DFT results

PET-MAD-S 1.6 (machine-learned potential) gives BaCaAg2AsP (C2/m, #12) a bulk elastic modulus of 56 GPa.
LDA predicts that PbZn3Se2Te2 (Amm2, #38) has a calculated E_g (direct) of 1.067 eV.
PBEsol gives Ba2GeAl (R3m, #160) a calculated electronic band gap of 0.00 eV.
SevenNet-0 (machine-learned potential) gives CdHfN2 (P3m1) a bulk elastic modulus of 146 GPa.